First-principles data

Hf3RuN (Cmcm) was studied in r2SCAN, where its real part of the dielectric function at 633 nm equals 3.3 and its ε_2 at 633 nm equals 19.
Ba3SrCa4 (No. 31) was studied in r2SCAN, where its slope of ln(magnetic moment) vs. ln(volume) equals -0.20 and its bulk modulus equals 12.2 GPa.